Computed values

| Formula | Symmetry | System | Functional | Calculated lowest direct bandgap [eV] |
|---|---|---|---|---|
| Cs2GeCl3I3 | R3m | - | PBEsol0 | 1.774 |
| Sr2HfZrO6 | I4/m | -3% biaxial strain in the (110) plane | HSE06 hybrid DFT | 5.503 |
| YSc4N5 | R-3m | +1% uniaxial strain along [0001] | LAK | 1.342 |
| ordered CsBr0.5I0.5 | P4/mmm | - | GW (G0W0 from PBE) | 5.597 |